Calculated properties

r2SCAN gives the (441) surface plane of Ca7Zn16GeSb16 in C2/m, #12 an E_surf of 0.5 J/m².

r2SCAN gives the (021) surface of Tm2Ni3Si5 in Ibam (no spin) an E_surf of 1.6 J/m².

r2SCAN gives the (010) surface plane of niobium molybdenum oxide (NbMoO4) in Pbcn, #60 an E_surf of 2.0 J/m².

r2SCAN predicts that the (011) surface of Ni2PtGa3 in P212121 (no spin) has an E_surf of 1.5 J/m².

r2SCAN predicts that the (10-11) surface plane of intermetallic PdSn in P6_3/mmc, #194 (remark: perhaps lowered by a distortion) has an E_surf of 1.0 J/m².

r2SCAN predicts that the (02-21) surface plane of Ca3(AsO4)2 in R-3c, #167 has an E_surf of 0.9 J/m².

r²SCAN+rVV10 gives the (201) surface of Mg3Cd3Te2Se4 in P-4m2 an E_surf of 0.6 J/m².

r²SCAN+rVV10 gives the (213) surface of Cu2AuPS4 in I-42m (remark: may be polar) an E_surf of 0.5 J/m².

r²SCAN+rVV10 gives the (121) surface plane of MgAlBO4 in Pnma, #62 an E_surf of 1.9 J/m².

r2SCAN gives the (311) surface plane of intermetallic ThCu4Cd in F-43m, #216 an E_surf of 1.5 J/m².

r2SCAN predicts that the (11-24) surface plane of calcium oxide (CaO) in P6_3/mmc, #194 has an E_surf of 1.1 J/m². Experiment gives CaO (Fm-3m) a mean surface energy of 1.31 J/m² (296 K, total surface energy, heat of solution).

r2SCAN gives the (10-13) surface plane of lithium copper zinc telluride (LiCuZnTe2) in P3m1, #156 an E_surf of 0.2 J/m².

r²SCAN+rVV10 predicts that the (106) surface of Cd7Sb2Te4 in C2/c has an E_surf of 0.4 J/m².

r2SCAN gives the (010) surface plane of hafnium molybdenum nitride (HfMo2N4) in Pnnm, #58 an E_surf of 2.3 J/m².

r2SCAN predicts that the (010) surface of Ti5Ge4 in Pnma has an E_surf of 1.6 J/m².

r2SCAN predicts that the (10-10) surface of Sr6HfZr2Ge2SiO18 in P-3 has an E_surf of 1.5 J/m².

r²SCAN+rVV10 predicts that the (001) surface of Ag12TcAs3Se16 in Cm (remark: perhaps lowered by a distortion) has an E_surf of 0.4 J/m².

r2SCAN gives the (112) surface plane of Be4Sb2Te3 in P-4m2, #115 an E_surf of 0.5 J/m².

r²SCAN+rVV10 gives the (310) surface of HfSb2 in I4/mcm an E_surf of 1.2 J/m².

r2SCAN predicts that the (110) surface plane of barium thorium tantalum oxide (Ba2ThTaO6) in I4/m, #87 has an E_surf of 0.7 J/m².

r2SCAN predicts that the (11-20) surface of Mg2CuZn3 in R-3m has an E_surf of 1.3 J/m².

r²SCAN+rVV10 predicts that the (010) surface plane of yttrium aluminum nitride (YAl3N4) in Cm, #8 has an E_surf of 1.4 J/m².

r2SCAN predicts that the (010) surface plane of CuSc31Se32S16 in C2/m, #12 has an E_surf of 0.5 J/m².

r2SCAN gives the (100) surface plane of CaAl2ON2 in Cmc2_1, #36 an E_surf of 1.4 J/m².